{"compound": "RbLiCdS2", "space_group": "I-4m2, #119", "system": "neutral point defect V_Li, 25-atom cell, chemical potentials of the pure elements", "method": "GGA-PBEsol", "E_f [eV]": 3.06}
{"compound": "In2Al2NP3", "space_group": "P3m1, #156", "system": "(11-20) surface, 5.8 Å thick film", "method": "CHGNet 0.3.0 (machine-learned potential)", "surface energy σ [J m-2]": 0.41}